At the LAK on r2SCAN geometries level, an O atom (bonded to 1 In and 2 Ga; 2.94 Å from the defect) at an O vacancy (charge 0; the missing O was bonded to 3 In and 1 Ga; nearest metals Ga at 1.6 Å, In at 2.0 Å, In at 2.3 Å, In at 2.7 Å and Ga at 3.4 Å) in indium gallium oxide (amorphous, 3 In per 1 Ga) (remark: such values missed their lab check; a learned potential made the glass; it may ionize in a larger cell) shows a C_Q (e²qQ/h) of ¹⁷O of 5.08 MHz.

According to HISS, an O vacancy in amorphous In-W-Zn oxide (In:W:Zn = 3:1:2) (mean over sites) (remark: a learned potential made the glass; not checked against measurements; in r2SCAN it would probably ionise first at most sites; a larger cell would probably lower r2SCAN's barrier at some sites) has an Ea,min (single vacancy hop, q = 0) of 1.44 eV.

According to rev-vdW-DF2, the bond-breaking step SiF2CH3* → CH3* + SiF2* on C54-TiSi2(131) (a < b < c) terminated in Si/Ti has a d(C–Si) at the transition state for the bond being cleaved of 3.55 Å, an abs(ν_imag) at the TS, rigid slab of 85 1/cm, a Bader charge on the adsorbate in the transition state (net) of -0.94 e and a ΔE_ZPE‡ for the forward reaction of -0.08 eV.

According to r2SCAN+rVV10 with HSE06 band edges, Ar_i in cubic In4AsP3 [P-43m, No. 215] (chemically ordered alloy) (remark: the carriers may be the host's own; a lower state may be missing; a charge may not be stable) has a (+2/0) charge transition level above the VBM of 0.25 eV and a (+2/0) charge transition level below the CBM of 0.90 eV.